Computed values

Compound; Space group; Theory; ΔHf [eV/atom]
Hf2Zr2C3N; R3m; MACE-MPA-0 (machine-learned potential); -1.19